1. MoO(PhEt) adsorbed on Mo(321), PhEt: ethylbenzene: r²SCAN+rVV10//rev-vdW-DF2 (remark: the same calculation in rev-vdW-DF2 missed its lab check) formation energy (against Mo(s), CH4(g), H2O(g) and H2(g)) 3.94 eV